DFT results

freestanding (001)-oriented nonpolar Pbcn HfO2 thin film with a thickness of 6 cation layers, Miller indices referred to a 4.9 × 5.7 × 5.2 Å cell, 1 H2O adsorbed per 28 Å² surface cell on each side | r2SCAN+rVV10 (remark: not checked against measurements; sensitive to the arrangement of H; the k-mesh can miss a band edge) | electron affinity E_vac − E_C (bulk E_C, avg. of both faces): 1.38 eV
polar o-phase (Pca21) ZrO2 (011) film with 8 layers of metal ions and vacuum on both sides, polarized along c, with NH2⁻ and H⁺ bound to the positive and negative surfaces respectively, each at a coverage of 1 per 38 Å² | HSE06 on r2SCAN+rVV10 geometries (remark: not checked against measurements; sensitive to the arrangement of H; the k-mesh can miss a band edge) | electron affinity χ of the positively poled surface, referenced to the bulk conduction band minimum: 2.28 eV | electron affinity χ of the negatively poled surface, referenced to the bulk conduction band minimum: 1.27 eV
polar o-phase (Pca21) Hf0.5Zr0.5O2 (101) film with 8 layers of metal ions and vacuum on both sides, c-axis polarization, alternating hafnium and zirconium planes, uptake of 4 H2O per face, negative face gaining 1 H⁺ from the positive face, both per 37 Å² cell | r2SCAN+rVV10 (remark: not checked against measurements; the lowest empty level may be a vacuum state; some molecules are loosely bound and turn easily; sensitive to the arrangement of H; the k-mesh can miss a band edge) | electron affinity of the positive polar surface: 1.77 eV | electron affinity E_vac − E_C on the side with negative bound polarization charge: 0.44 eV | calculated electronic band gap (counting any surface states): 4.26 eV